{"compound": "ZrTaNb2N4", "space_group": "No. 123", "method": "DFT (PBEsol)", "calculated electronic band gap [eV]": 0.00}